Q: What does PBEsol give for tetragonal SnSrO<sub>3</sub>?
A: The unit cell dimension a is 5.669 Å, the c-axis length is 8.254 Å, the ρ is 6.367 g/cm^3, the mean nearest-neighbor separation is 2.162 Å, the min. O–1NN distance is 2.056 Å and the first-shell O bond distance (max.) is 2.064 Å.
Experimentally, SnSrO3 (orthorhombic, Pnma) has a density of 6.56 g/cm³ (powder, X-ray density).

Task: estimate the PBE result for LiGa2 (space group Fm-3m) (on the lattice of AuGa2).
Answer: lowest optical phonon frequency at Γ (imaginary shown as negative) 82.52 cm-1

Task: estimate the PBEsol result for RuIr2Ni (space group P3m1).
Answer: ρ 17.19 g/cm^3, mean nearest-neighbor separation 2.565 Å, unit cell dimension a 2.689 Å, c-axis length 8.394 Å and average distance from the Ir site to its 12 nearest neighbors 2.673 Å

Task: estimate the PET-OMat-S (machine-learned potential) result for BiCsO<sub>3</sub> (space group Pm-3m).
Answer: bulk modulus K 82 GPa

Q: What does r2SCAN give for AlB<sub>3</sub>As<sub>4</sub> (space group Pmm2)?
A: The theoretical smallest direct gap is 1.238 eV.

Task: estimate the PBE result for ordered Sn<sub>0.5</sub>Si<sub>0.5</sub>O<sub>2</sub> (space group P2<sub>1</sub>).
Answer: atomic volume 18.5 A^3/atom

Task: estimate the PBEsol result for LaOF (space group R-3m) (cell parameters taken from YOF).
Answer: mean nearest-neighbor separation 2.299 Å and average distance from the La site to its 8 nearest neighbors 2.330 Å

Q: What does r2SCAN give for Sn3Si4C5Ge2 (space group Cm) (at 4.5 GPa)?
A: The unit cell dimension a is 13.05 Å, the unit cell dimension b is 3.149 Å, the c-axis length is 9.951 Å, the ρ is 5.476 g/cm^3, the mean nearest-neighbor separation is 2.020 Å and the min. Si–1NN distance is 1.815 Å.

Q: What does GFN1-xTB (tight binding) give for GeSi<sub>2</sub>N<sub>4</sub> (space group Cc) (under uniaxial strain of -0.5% in the [010] direction)?
A: The atomic volume is 10.8 A^3/atom.

Q: What does PBE+D3 give for Hg3Bi2S2Cl8 (space group C2/m) (remark: doubtful: it includes the strain energy of another functional's geometry)?
A: The ΔE<sub>f</sub> is -0.83 eV/atom.

Q: What does r2SCAN give for ordered In<sub>0.4</sub>Ga<sub>0.6</sub>P (space group R3m)?
A: The ΔE<sub>f</sub> is -0.42 eV/atom.

Q: What does PBEsol give for ordered SrHf<sub>0.5</sub>Ti<sub>0.5</sub>O<sub>3</sub> (space group Pmm2) ((001) plane strained biaxially by +2.4%, remaining dimensions unchanged)?
A: The strain energy per atom is 17.64 meV/atom and the average in-plane stress (tensile positive) is 8.921 GPa.